Calculated properties

With r2SCAN+rVV10, we obtain for zinc- and titanium-codoped wurtzite GaN, with 16.7% and 16.7% of cation sites occupied, respectively ((0001) film at 0% biaxial strain, one quasi-random Ga32Zn8Ti8N48 cell) (remark: this method missed its lab check) an in-plane optical dielectric constant (perpendicular to c) of 6.17 and an extraordinary component of the high-frequency dielectric tensor, E ∥ c of 6.41. Calculations on the band of the Si-O stretch of O bonded to Hf and Si (mixed with the Hf-O stretch of O bonded to Hf and Si; motion of the slab's own bonds; one mode per cell) at the reacting site after the step O-HfCl3* + H2S → O-HfCl2(SH)* + HCl (earlier: HfCl4 binds at O-H and loses Cl as HCl) on (101) surface of α-cristobalite SiO$_{2}$ with 4.9 Q³ silanols/nm² (1.6 nm² cell) with PBEsol (remark: not checked against measurements; the product may have lower forms) yield an IR intensity per cell with the field normal to the surface of 280 km/mol. With DD-PBE0, we obtain for incorporated water (one molecule, as H2O or two hydroxyls) in amorphous In-Ga-Zn-O with [In]:[Ga]:[Zn] = 1:1:2 (at a site beside a void where it rests at charge 0 as two hydroxyls, with O bonded to Ga at 1.91 Å, In at 2.13 Å, and O bonded to Zn at 1.98 Å, In at 2.21 Å, Fermi level at the conduction band minimum, against water vapour) (remark: a learned potential made the glass; not checked against measurements, and a related check on crystals missed; without dispersion; one site in one model; includes a lasting rearrangement of the glass) a formation energy at charge 0 of -1.09 eV. Calculations on the gas-phase reaction W(NEt2)5 → WH(NEt2)4 + EtN=CHMe with r2SCAN-D4//PBE0-D3(BJ) (remark: not checked against measurements) yield a H$_{TS}$ − H$_{reactants}$ at 298 K, single step of 142.3 kJ mol⁻¹. With transition-state theory on rev-vdW-DF2//r2SCAN+rVV10 (no better than guessing on published processes), we obtain for the initial uptake of MoCl5 after the inhibitor (dimethylamino)trimethylsilane (100 Pa; a full layer wherever it stays) on Si(100)-(2×1), with one H on each dimer atom versus amorphous SiO2 with 4.1 OH per nm² (precursor at 10 Pa) (remark: this method missed its lab check on sticking probabilities; first steps on ideal surfaces, not a film's selectivity; one patch of a glass that a learned potential made; the slab has a lower form; this approach missed its lab check on selectivity) a log10 of the uptake rate on hydrogen-terminated silicon relative to SiO$_{2}$ at 250 °C of 12.4. With LC-ωPBE-D3(BJ)/SMD//B3LYP-D4, we obtain for the aqueous cleavage of the Ge-Si bond of Ge(SiH3)(OH)2-SiH3 (a cluster model of SiGe) by water (3 further explicit waters, in pure water, associative path) (remark: this method missed its lab check; in ωB97M-V/SMD it lies below a neighboring minimum, so is no barrier from that side) a free energy of activation from the separated reactants to the first transition state at 25 °C (Ge–O bond formation with 2 hydrogen transfers) of 99.0 kJ mol⁻¹ and a TS3 Gibbs energy vs. free reactants (2 H transfers, 25 °C) of 155.0 kJ mol⁻¹. Calculations on the etch step (*Si)2(*SiH)SiH + HCl(g) → (*Si)2SiHCl + *SiH2 (HCl breaking the Si-Si dimer bond; doped with P; P in place of a subsurface Si, two bonds from the site) on Si(100)(2×1) with two H atoms per dimer (one on each Si) (1.18 nm² cell) with HSE06-D3(BJ)//r2SCAN+rVV10 (remark: a state is metallic, and so sensitive to the k-mesh; its electronic state is in doubt; its k-points omit Γ, so the gap may be too wide) yield a calculated electronic band gap of the thin slab prior to the step, with surface states included of 0.00 eV. Calculations on the nearest metal to an H on metal at an O vacancy holding two H (charge 0) in low-density amorphous InGaZnO$_{4}$ (4.75 g/cm³) with HSE06 ΔSCF on r2SCAN geometries (remark: not checked against measurements; a learned potential made the glass) yield a highest In 3d core-level shift among 5 In sites, relative to the mean In 3d binding energy of the defect-free film of 0.23 eV, an intersite spread in the chemical shift of the In 3d photoelectron binding energy (1σ, restricted to the 5 sites where that atom is In) of 0.17 eV, a ΔE$_{B}$(Zn 2p) relative to the Zn average in the defect-free film (mean of 5 sites where the atom is Zn) of 0.05 eV, a Zn 2p XPS binding-energy shift from the element's average in the defect-free film (lowest of 5 sites occupied by Zn) of -0.54 eV, a highest Zn 2p core-level shift among 5 Zn sites, relative to the mean Zn 2p binding energy of the defect-free film of 0.43 eV and an intersite spread in the chemical shift of the Zn 2p photoelectron binding energy (1σ, restricted to the 5 sites where that atom is Zn) of 0.42 eV.